First-principles data

compound	system	theory	remark	result
silicon (Si)	Br_Si, charge +1, no free-carrier scattering, 1e20 defects/cm³	PBEsol (partly with r²SCAN force constants) + T-matrix and Boltzmann transport	the same calculation in r2SCAN missed its lab check on dopants that give free carriers; rough, as its electronic state depends on the k-points	suppression of the phonon thermal conductivity at 300 K 60 %; excess thermal resistivity at 300 K 11 m K/kW
reaction MoO2(acac)2(g) + 4/3 AlH3(N(CH3)3)(g) → Mo(s) + 4/3 AlH2(acac)(g) + 4/3 N(CH3)3(g) + 10/3 CO(g) + 3 H2(g)	acac: acetylacetonate	RPBE//rev-vdW-DF2	this method missed its lab check, putting depositions too far uphill	ΔE_rxn (electronic) 3.43 eV; free energy change of the reaction at 200 °C, 1 bar of each gas -1.91 eV; free energy change of the reaction at 300 °C, 1 bar of each gas -2.85 eV; free energy change of the reaction at 400 °C, 1 bar of each gas -3.80 eV